Compound & Symmetry & System & Functional & Result \\
\hline
omega-phase Ti & - & (10$\bar{1}$0)-plane biaxial strain: +3%, cell clamped out of plane & DFT-LDA & DOS near E$_{F}$ (about ±0.2 eV) 1.086 states/eV per atom \\
TaMo$_{2}$Si$_{6}$ & C222 & - & PET-OMat-S (machine-learned potential) & K$_{0}$ 194 GPa \\
Y$_{2}$Si$_{2}$O$_{7}$ & P2$_{1}$/m & - & MACE-MPA-0 (machine-learned potential) & formation energy -3.4 eV atom⁻¹ \\
ordered AgIn$_{0.5}$Ga$_{0.5}$S$_{2}$ & I$\bar{4}$ & under uniaxial strain of -2.4% in the [001] direction & HSE06 hybrid DFT & calculated lowest direct band-gap energy E$_{dir}$ 1.295 eV \\